Relaxed structures from a DFT study of Li on Ga's site at the threading mixed (a+c) dislocation in GaN (P63mc)

They can include metastable forms and reference structures, such as a clean host or a free molecule. Learned potentials proposed many of the starting structures, and made any amorphous part.

The defect in the dipole's cell (Ga335LiN336, net moment 2 μB), relaxed in r2SCAN:
672
Lattice="19.2073 -19.3712 2.4399 18.9034 19.3712 -3.2153 0 0 10.3674" pbc="T T T"
N 16.965 11.978 -1.864
N 21.712 9.214 -1.774
N 20.176 11.985 -1.754
N 23.342 11.994 -1.79
N 15.588 14.814 -1.781
Ga 13.675 10.19 -1.583
N 18.766 14.776 -1.639
N 21.941 14.764 -1.628
Ga 28.042 7.446 -1.5
Ga 26.45 10.161 -1.368
N 20.647 17.541 -1.415
N 17.476 17.579 -1.4
Ga 16.895 10.121 -1.282
Ga 15.356 12.988 -1.322
Ga 24.912 7.423 -1.198
Ga 23.299 10.159 -1.177
Ga 24.94 12.915 -1.182
Ga 26.62 4.713 -1.119
Ga 18.547 7.353 -1.145
Ga 21.756 7.389 -1.085
Ga 20.114 10.136 -1.149
Ga 18.574 12.907 -1.129
Ga 21.777 12.909 -1.085
Ga 17.143 15.686 -0.996
Ga 20.334 4.615 -0.915
Ga 23.51 4.647 -0.936
Ga 20.374 15.674 -0.927
Ga 28.6 2.075 -0.78
Ga 25.458 1.909 -0.692
Ga 19.094 18.449 -0.689
Ga 35.349 0.966 -0.576
Ga 32.22 1.241 -0.566
Ga 19.139 1.826 -0.627
Ga 22.299 1.867 -0.634
Ga 30.328 -0.542 -0.462
N 32.569 4.774 -0.357
Ga 24.209 -0.889 -0.329
Ga 27.353 -0.818 -0.346
N 7.082 4.64 -0.285
Ga 12.853 0.542 -0.131
Ga 34.175 3.777 -0.09
N 10.357 4.577 -0.121
N 8.86 7.394 -0.08
Ga 26.172 -3.639 -0.002
Ga 9.886 0.843 0.029
Ga 6.738 0.913 0.041
Ga 3.576 0.92 0.061
N 10.518 10.204 0.061
Ga 29.417 -3.587 0.171
N 12.12 7.329 0.201
Ga 16.789 -3.799 0.315
Ga 5.448 3.696 0.264
Ga 8.658 3.667 0.326
N 29.564 4.785 0.281
N 13.719 4.412 0.397
Ga 7.211 6.47 0.444
N 27.984 7.464 0.44
N 13.72 10.197 0.392
Ga 31.233 -6.288 0.631
Ga 11.929 3.581 0.551
Ga 10.431 6.419 0.625
N 15.328 7.293 0.58
N 26.409 10.18 0.577
N 12.204 -4.773 0.727
Ga 31.2 4.054 0.733
N 24.894 7.416 0.748
N 16.918 10.131 0.685
N 15.379 12.994 0.658
Ga 15.396 -6.589 0.834
N 26.599 4.685 0.823
N 18.566 7.334 0.819
Ga 12.084 9.218 0.835
N 20.117 10.137 0.809
N 23.281 10.166 0.773
N 18.577 12.923 0.835
N 24.899 12.945 0.767
N 10.643 -7.44 0.887
N 17.128 4.509 0.922
Ga 29.61 6.597 0.893
N 21.761 7.375 0.869
N 21.755 12.93 0.869
N 20.363 4.582 1.045
N 23.525 4.621 1.015
Ga 13.674 6.299 1.005
Ga 13.691 12.087 1.026
N 17.149 15.744 0.983
N 20.339 15.71 1.031
Ga 13.843 -9.272 1.077
Ga 28.019 9.27 1.065
N 7.553 -7.39 1.239
Ga 13.846 -4.06 1.186
Li 33.11 -3.612 1.175
N 33.524 -1.644 1.155
N 28.652 2.003 1.174
Ga 15.272 9.191 1.173
Ga 12.276 -6.586 1.337
N 9.23 -4.668 1.269
N 16.011 1.638 1.347
N 19.167 1.782 1.332
N 22.332 1.834 1.324
N 25.497 1.872 1.267
Ga 26.502 6.531 1.32
Ga 24.878 9.249 1.344
Ga 16.93 11.995 1.346
N 19.057 18.5 1.267
N 35.375 1.044 1.378
N 32.229 1.355 1.363
Ga 28.199 3.834 1.416
Ga 16.949 6.408 1.396
Ga 18.507 9.207 1.4
Ga 23.341 11.993 1.443
Ga 15.46 14.834 1.401
Ga 10.692 -9.242 1.505
N 6.169 -4.609 1.499
N 30.312 -0.538 1.462
Ga 20.187 6.454 1.546
Ga 23.369 6.48 1.521
Ga 21.715 9.228 1.455
Ga 20.156 11.982 1.47
N 11.204 -1.987 1.563
N 24.239 -0.924 1.626
N 27.375 -0.856 1.608
Ga 15.605 3.514 1.581
Ga 21.911 14.748 1.6
Ga 18.712 14.753 1.567
N 8.065 -1.851 1.685
N 14.762 -1.368 1.701
N 17.9 -1.057 1.719
N 21.077 -0.964 1.657
Ga 18.808 3.656 1.74
Ga 25.136 3.732 1.685
Ga 9.164 -6.506 1.783
N 4.907 -1.831 1.766
Ga 35.151 -0.857 1.8
N 12.834 0.57 1.799
Ga 21.995 3.699 1.768
N 34.144 3.867 1.844
Ga 17.442 17.543 1.815
Ga 20.613 17.515 1.811
Ga 10.833 -3.824 1.851
N 23.02 -3.71 1.933
Ga 32.138 -0.616 1.938
N 19.866 -3.75 2.014
N 26.222 -3.67 1.963
N 3.604 0.945 2.016
N 6.764 0.94 1.995
N 9.902 0.882 1.98
Ga 23.966 0.95 2.043
Ga 27.154 1.031 1.988
N 23.073 -14.724 2.127
Ga 7.771 -3.709 2.136
Ga 17.669 0.832 2.1
Ga 20.804 0.912 2.074
Ga 30.366 1.456 2.05
N 19.903 -14.72 2.206
N 24.827 -11.97 2.244
N 21.616 -6.488 2.18
N 24.807 -6.459 2.151
N 29.492 -3.559 2.152
Ga 14.656 0.579 2.245
Ga 33.859 2.008 2.164
N 5.473 3.72 2.222
N 21.63 -11.981 2.272
N 23.265 -9.226 2.251
N 26.482 -9.2 2.296
N 28.046 -6.399 2.277
N 16.767 -3.883 2.252
Ga 4.639 -3.691 2.259
Ga 29.051 -1.662 2.345
N 8.689 3.7 2.289
N 16.785 -14.659 2.407
N 18.474 -11.97 2.441
N 20.09 -9.248 2.359
N 18.469 -6.539 2.37
Ga 19.551 -1.884 2.434
Ga 22.71 -1.84 2.375
Ga 25.874 -1.792 2.366
Ga 12.879 -1.396 2.402
Ga 9.708 -1.002 2.385
N 7.232 6.486 2.404
Ga 16.39 -2.036 2.53
Ga 3.357 -0.922 2.498
Ga 6.527 -0.929 2.454
N 11.963 3.598 2.509
Ga 19.619 -18.451 2.551
N 16.935 -9.259 2.624
N 31.329 -6.283 2.612
Ga 24.653 -4.586 2.649
N 31.066 3.773 2.553
N 10.466 6.433 2.591
Ga 21.481 -15.684 2.736
Ga 21.483 -4.624 2.681
Ga 11.566 1.703 2.709
Ga 2.054 1.847 2.748
Ga 8.389 1.82 2.723
Ga 5.219 1.851 2.715
N 15.334 -11.94 2.765
Ga 23.232 -7.373 2.831
N 15.338 -6.563 2.773
Ga 27.898 -4.506 2.76
N 29.544 6.538 2.832
N 12.119 9.203 2.809
Ga 18.343 -15.678 2.861
Ga 23.224 -12.908 2.852
Ga 21.696 -10.154 2.935
Ga 24.873 -10.126 2.898
Ga 20.085 -7.412 2.947
Ga 26.437 -7.33 2.871
Ga 18.384 -4.685 2.854
Ga 7.102 4.615 2.937
Ga 32.679 4.687 2.892
Ga 20.064 -12.919 2.95
Ga 28.084 -10.112 3.011
N 13.785 -9.243 3.017
N 13.727 -3.784 3.004
N 13.737 6.302 2.983
N 27.97 9.241 3.007
N 13.722 12.085 3.003
Ga 18.552 -10.164 3.123
Ga 29.679 -7.27 3.083
Ga 10.362 4.537 3.091
Ga 8.85 7.38 3.137
N 15.306 9.182 3.146
Ga 16.941 -12.888 3.193
N 12.204 -11.901 3.211
Ga 16.967 -7.443 3.236
Ga 31.246 -4.386 3.182
N 12.214 -6.53 3.276
Ga 15.318 -4.725 3.328
N 26.448 6.485 3.264
N 24.853 9.23 3.291
Ga 10.485 10.194 3.272
N 16.962 12.002 3.314
N 10.637 -9.211 3.446
N 33.086 -3.457 3.393
N 28.1 3.741 3.358
N 16.977 6.384 3.363
Ga 12.081 7.309 3.41
N 18.526 9.198 3.362
N 21.712 9.215 3.409
N 20.176 11.985 3.429
N 23.342 11.994 3.394
N 15.545 14.857 3.397
Ga 15.413 -10.147 3.455
N 15.54 3.522 3.519
Ga 29.701 4.748 3.525
N 20.18 6.428 3.503
N 23.338 6.446 3.472
N 18.765 14.769 3.533
Ga 13.832 -12.809 3.609
N 25.071 3.678 3.632
Ga 13.759 4.427 3.633
Ga 13.675 10.186 3.602
N 21.941 14.762 3.554
Ga 13.839 -7.448 3.674
N 9.107 -6.465 3.726
N 18.767 3.623 3.699
N 21.946 3.656 3.722
Ga 28.041 7.449 3.683
N 10.739 -3.741 3.787
N 35.121 -0.796 3.76
Ga 15.294 7.303 3.79
Ga 26.45 10.162 3.816
N 20.647 17.54 3.768
N 17.476 17.587 3.78
Ga 12.266 -10.111 3.877
N 32.089 -0.547 3.878
Ga 16.893 10.128 3.901
Ga 15.347 12.957 3.863
Ga 12.352 -4.731 3.973
N 17.62 0.79 4.049
N 20.75 0.862 4.028
N 23.905 0.897 3.999
N 27.088 0.974 3.95
N 30.291 1.357 3.991
Ga 18.546 7.356 4.038
Ga 24.912 7.424 3.986
Ga 20.115 10.136 4.035
Ga 23.3 10.159 4.007
Ga 24.941 12.915 4.002
Ga 10.709 -7.42 4.131
N 7.707 -3.66 4.083
N 33.85 2.097 4.116
Ga 17.082 4.562 4.135
Ga 26.618 4.715 4.064
Ga 21.756 7.39 4.098
Ga 18.581 12.902 4.063
Ga 21.779 12.907 4.099
N 4.589 -3.651 4.211
N 14.619 0.549 4.178
Ga 23.509 4.648 4.247
Ga 17.227 15.709 4.22
N 22.659 -1.89 4.33
N 25.825 -1.844 4.322
N 28.977 -1.751 4.304
Ga 33.474 -1.701 4.302
N 12.826 -1.325 4.338
N 9.652 -0.951 4.344
Ga 20.333 4.616 4.269
Ga 20.385 15.674 4.259
N 19.5 -1.938 4.389
N 6.471 -0.883 4.41
Ga 28.592 2.086 4.403
N 19.642 -18.417 4.506
Ga 7.577 -7.388 4.479
Ga 9.257 -4.693 4.513
N 16.388 -2.114 4.48
N 3.309 -0.879 4.453
Ga 22.298 1.867 4.55
Ga 25.456 1.911 4.492
Ga 19.106 18.457 4.498
N 21.43 -4.664 4.632
N 24.617 -4.62 4.607
Ga 35.353 0.978 4.597
Ga 32.216 1.265 4.613
Ga 15.987 1.718 4.569
Ga 19.139 1.827 4.556
N 21.499 -15.659 4.689
Ga 6.158 -4.623 4.734
N 27.867 -4.547 4.725
Ga 30.331 -0.518 4.725
N 11.504 1.785 4.667
N 2.007 1.891 4.701
N 5.176 1.892 4.67
N 8.351 1.867 4.679
N 18.349 -15.637 4.81
N 23.232 -12.892 4.806
N 23.209 -7.389 4.785
N 26.434 -7.346 4.834
N 18.306 -4.742 4.799
Ga 11.152 -2.072 4.796
Ga 27.354 -0.812 4.84
N 32.575 4.784 4.829
N 20.056 -12.901 4.899
N 21.679 -10.152 4.886
N 24.875 -10.124 4.855
N 20.039 -7.431 4.894
Ga 8.031 -1.883 4.912
Ga 14.735 -1.282 4.938
Ga 17.881 -0.994 4.94
Ga 21.053 -0.925 4.884
Ga 24.212 -0.889 4.855
N 7.082 4.64 4.898
N 28.102 -10.118 4.976
Ga 4.875 -1.853 4.994
N 16.91 -12.862 5.134
N 18.515 -10.163 5.067
N 29.697 -7.302 5.055
N 31.168 -4.424 5.114
Ga 12.853 0.541 5.053
Ga 34.178 3.785 5.094
N 10.356 4.577 5.062
N 8.859 7.392 5.103
N 16.897 -7.472 5.179
Ga 19.854 -3.71 5.247
Ga 22.995 -3.679 5.16
Ga 26.185 -3.637 5.185
Ga 9.886 0.843 5.212
Ga 3.576 0.92 5.244
Ga 6.738 0.913 5.225
N 10.517 10.198 5.242
Ga 18.107 -17.502 5.273
N 15.199 -4.813 5.266
Ga 19.959 -14.754 5.44
Ga 23.11 -14.751 5.356
N 15.357 -10.161 5.396
Ga 21.617 -6.463 5.412
Ga 24.793 -6.435 5.377
Ga 29.444 -3.55 5.353
Ga 5.448 3.696 5.448
N 12.119 7.326 5.384
N 13.764 -12.843 5.549
Ga 21.662 -11.991 5.505
Ga 24.839 -11.978 5.47
Ga 23.273 -9.217 5.481
Ga 26.471 -9.194 5.519
Ga 28.015 -6.383 5.498
Ga 16.79 -3.798 5.498
Ga 8.657 3.667 5.51
N 29.555 4.795 5.464
Ga 16.863 -14.708 5.647
Ga 20.118 -9.24 5.595
N 13.764 -7.481 5.614
Ga 18.492 -6.511 5.611
N 13.719 4.411 5.58
Ga 7.211 6.469 5.628
N 27.981 7.467 5.624
N 13.722 10.187 5.576
Ga 18.528 -11.987 5.68
Ga 11.929 3.58 5.734
N 12.203 -10.139 5.816
Ga 31.263 -6.273 5.813
Ga 10.43 6.418 5.808
N 15.329 7.289 5.763
N 26.408 10.181 5.76
N 15.386 12.975 5.825
Ga 16.984 -9.268 5.865
N 12.204 -4.772 5.911
Ga 31.195 4.082 5.908
N 24.893 7.416 5.932
N 16.92 10.125 5.866
Ga 15.404 -11.973 6.006
Ga 15.397 -6.588 6.018
N 26.598 4.686 6.007
N 18.566 7.332 6.002
Ga 12.083 9.213 6.021
N 20.117 10.136 5.993
N 23.281 10.166 5.957
N 18.579 12.923 6.022
N 24.899 12.945 5.951
N 10.644 -7.439 6.071
N 17.128 4.507 6.106
Ga 29.607 6.605 6.078
N 21.761 7.375 6.053
N 21.756 12.929 6.053
N 20.363 4.582 6.229
N 23.525 4.621 6.199
Ga 13.674 6.296 6.188
Ga 28.018 9.273 6.25
Ga 13.698 12.072 6.218
N 17.165 15.741 6.164
N 20.344 15.709 6.213
Ga 13.844 -9.271 6.261
N 33.528 -1.6 6.262
N 7.553 -7.389 6.422
Ga 13.847 -4.059 6.369
N 28.653 2.006 6.358
Ga 15.274 9.185 6.358
Ga 12.274 -11.934 6.454
Ga 12.276 -6.585 6.52
N 9.23 -4.668 6.453
N 16.011 1.638 6.531
N 19.168 1.781 6.516
N 22.333 1.834 6.507
N 25.498 1.873 6.451
Ga 26.501 6.532 6.504
Ga 24.878 9.249 6.528
Ga 16.933 11.986 6.539
N 19.057 18.5 6.45
Ga 33.402 -3.441 6.633
N 30.316 -0.54 6.649
N 35.376 1.046 6.559
N 32.247 1.331 6.555
Ga 28.197 3.837 6.602
Ga 16.95 6.406 6.581
Ga 18.508 9.204 6.585
Ga 21.715 9.227 6.639
Ga 23.341 11.993 6.628
Ga 10.692 -9.242 6.688
N 6.169 -4.609 6.682
N 11.205 -1.987 6.747
Ga 20.187 6.453 6.73
Ga 23.369 6.48 6.705
Ga 20.158 11.98 6.657
Ga 15.498 14.784 6.685
N 21.078 -0.964 6.84
N 24.239 -0.924 6.809
N 27.375 -0.854 6.791
Ga 15.605 3.513 6.765
Ga 21.914 14.748 6.787
Ga 18.721 14.751 6.773
N 8.065 -1.851 6.869
N 4.907 -1.832 6.949
N 14.762 -1.368 6.884
N 17.9 -1.057 6.902
Ga 18.809 3.655 6.924
Ga 25.135 3.732 6.869
Ga 9.165 -6.506 6.966
Ga 10.833 -3.824 7.034
Ga 35.186 -0.825 7.005
N 12.834 0.569 6.982
Ga 21.995 3.699 6.951
N 34.144 3.866 7.028
Ga 17.447 17.537 7.014
Ga 20.615 17.515 6.997
N 23.02 -3.71 7.116
N 26.221 -3.671 7.145
Ga 32.131 -0.587 7.148
N 18.057 -17.449 7.228
N 19.866 -3.749 7.198
N 3.604 0.944 7.199
N 6.764 0.94 7.179
N 9.902 0.882 7.164
Ga 23.967 0.95 7.226
Ga 27.157 1.032 7.173
Ga 30.373 1.482 7.236
N 23.073 -14.724 7.311
N 24.808 -6.46 7.335
Ga 7.771 -3.709 7.32
N 29.492 -3.564 7.312
Ga 17.669 0.831 7.283
Ga 20.804 0.911 7.258
N 19.905 -14.718 7.389
N 24.827 -11.97 7.427
N 23.265 -9.226 7.435
N 21.617 -6.487 7.364
N 16.767 -3.883 7.435
Ga 4.641 -3.691 7.443
Ga 14.656 0.578 7.428
Ga 33.863 2.013 7.353
N 5.473 3.719 7.405
N 21.63 -11.98 7.455
N 20.091 -9.247 7.542
N 26.482 -9.201 7.48
N 28.047 -6.402 7.463
Ga 25.875 -1.792 7.549
Ga 29.051 -1.672 7.528
N 8.689 3.699 7.472
N 16.788 -14.654 7.59
N 18.475 -11.968 7.625
N 18.47 -6.539 7.554
Ga 19.551 -1.883 7.618
Ga 22.711 -1.84 7.559
Ga 12.879 -1.396 7.586
Ga 9.708 -1.002 7.568
Ga 6.527 -0.93 7.638
N 7.229 6.483 7.587
Ga 19.619 -18.449 7.731
Ga 16.39 -2.036 7.713
Ga 3.359 -0.922 7.683
N 11.963 3.597 7.692
N 31.064 3.755 7.723
N 16.936 -9.257 7.807
N 31.337 -6.307 7.788
Ga 24.653 -4.586 7.832
N 10.465 6.43 7.775
Ga 21.482 -15.683 7.919
N 15.336 -11.936 7.948
Ga 21.483 -4.624 7.864
Ga 27.905 -4.504 7.938
Ga 11.566 1.702 7.893
Ga 2.056 1.849 7.932
Ga 8.389 1.819 7.907
Ga 5.219 1.851 7.899
Ga 18.345 -15.674 8.044
Ga 23.224 -12.908 8.036
Ga 23.232 -7.373 8.015
N 15.338 -6.562 7.957
Ga 18.385 -4.685 8.038
N 29.546 6.533 8.017
N 12.117 9.198 7.994
Ga 20.065 -12.918 8.134
Ga 21.696 -10.154 8.119
Ga 24.873 -10.127 8.081
Ga 20.085 -7.411 8.131
Ga 26.437 -7.33 8.055
Ga 7.101 4.613 8.121
Ga 32.676 4.678 8.075
Ga 28.083 -10.115 8.194
N 13.786 -9.242 8.201
N 13.727 -3.783 8.187
N 13.736 6.3 8.167
N 27.97 9.239 8.191
N 13.711 12.082 8.19
Ga 18.552 -10.163 8.306
Ga 29.681 -7.278 8.267
Ga 10.362 4.536 8.275
Ga 8.847 7.375 8.32
N 15.305 9.177 8.33
Ga 16.942 -12.885 8.376
N 12.204 -11.898 8.395
Ga 16.967 -7.442 8.42
N 26.449 6.483 8.448
N 12.214 -6.529 8.46
Ga 15.318 -4.724 8.512
Ga 31.305 -4.449 8.458
N 33.134 -3.548 8.497
N 28.103 3.736 8.544
N 16.977 6.382 8.547
N 18.528 9.191 8.546
N 24.853 9.23 8.475
Ga 10.478 10.183 8.455
Ga 15.414 -10.144 8.639
N 10.637 -9.209 8.629
Ga 12.081 7.307 8.594
N 15.54 3.521 8.703
Ga 29.706 4.741 8.71
N 20.181 6.426 8.687
N 23.339 6.446 8.656
Ga 13.834 -12.801 8.795
N 25.072 3.677 8.816
Ga 13.76 4.426 8.817
Ga 13.839 -7.447 8.857
N 9.107 -6.465 8.909
N 18.767 3.623 8.883
N 21.947 3.655 8.906
N 10.739 -3.74 8.97
N 35.107 -0.822 8.952
Ga 15.293 7.302 8.973
Ga 12.266 -10.109 9.06
N 32.106 -0.601 9.082
N 27.089 0.971 9.135
Ga 12.353 -4.73 9.156
N 17.62 0.79 9.233
N 20.75 0.862 9.211
N 23.905 0.897 9.182
N 30.299 1.334 9.17
Ga 10.709 -7.419 9.315
N 7.707 -3.66 9.266
N 33.849 2.084 9.299
Ga 17.082 4.561 9.319
N 4.591 -3.651 9.394
N 14.619 0.549 9.362
N 22.656 -1.89 9.513
N 25.82 -1.845 9.505
N 28.967 -1.766 9.486
N 12.826 -1.325 9.522
N 9.652 -0.951 9.528
N 19.499 -1.938 9.572
Ga 33.48 -1.768 9.583
N 3.309 -0.879 9.636
N 6.472 -0.883 9.593
N 19.643 -18.414 9.688
Ga 7.577 -7.387 9.663
Ga 9.257 -4.692 9.696
N 16.387 -2.114 9.664
N 21.426 -4.665 9.816
N 24.606 -4.622 9.79
Ga 15.987 1.717 9.753
N 21.498 -15.659 9.872
Ga 6.159 -4.623 9.919
N 27.835 -4.555 9.905
N 11.504 1.786 9.851
N 2.006 1.891 9.885
N 5.176 1.892 9.854
N 8.351 1.867 9.863
N 18.348 -15.636 9.993
N 23.231 -12.892 9.99
N 24.872 -10.127 10.039
N 23.206 -7.39 9.969
N 26.426 -7.352 10.018
N 18.305 -4.743 9.983
Ga 11.152 -2.071 9.98
N 20.055 -12.901 10.083
N 21.678 -10.153 10.07
N 20.037 -7.432 10.078
Ga 8.031 -1.883 10.095
Ga 14.735 -1.283 10.122
Ga 17.88 -0.994 10.124
Ga 21.051 -0.925 10.067
N 28.096 -10.127 10.159
N 29.678 -7.33 10.236
Ga 4.875 -1.853 10.178
N 16.909 -12.862 10.318
N 18.514 -10.163 10.251
N 31.069 -4.485 10.32
Ga 22.989 -3.679 10.344
N 16.896 -7.473 10.363
N 15.198 -4.813 10.45
Ga 19.851 -3.71 10.431
Ga 18.112 -17.498 10.461
Ga 23.109 -14.752 10.54
Ga 19.959 -14.754 10.624
N 15.355 -10.163 10.58
Ga 21.616 -6.463 10.596
Ga 24.789 -6.436 10.56
N 13.762 -12.849 10.735
Ga 21.661 -11.991 10.689
Ga 24.838 -11.98 10.653
Ga 23.271 -9.218 10.664
Ga 26.468 -9.198 10.702
Ga 28.008 -6.39 10.675
Ga 16.863 -14.707 10.832
Ga 20.117 -9.24 10.779
N 13.764 -7.482 10.798
Ga 18.491 -6.512 10.795
Ga 18.527 -11.988 10.864
N 12.202 -10.141 11
Ga 16.983 -9.269 11.049
Ga 15.402 -11.975 11.191
Ga 12.274 -11.935 11.638
N 18.053 -17.456 12.412
